First-principles data

We ran rev-vdW-DF2 on the reaction ZrI4* → ZrI3* + I* on Si-terminated ZrSi2(021) (axes c < a < b) and found that its Zr-I distance in the transition state (breaking bond) is 3.40 Å, its magnitude of the transition state's imaginary frequency (rigid slab) is 10 cm-1, its net Bader charge on the adsorbate in the transition state is -0.38 e and its zero-point correction to the forward barrier is 0.00 eV.